Computed values

SnGe2Se3 (P3m1)
functional: r2SCAN+rVV10
mean Sn on-site force constant: 70 N/m
mean Ge on-site force constant: 58 N/m
mean Se on-site force constant: 71 N/m